Simulation summary

Na3HoCl6 [P21/c], (10-1) surface, ending in Cl over Cl
functional: r2SCAN+rVV10
remark: 4f levels left out
filled surface-state position with respect to the VB maximum: 0.38 eV
average surface stress (fxx + fyy)/2 (positive in tension): 0.0 N/m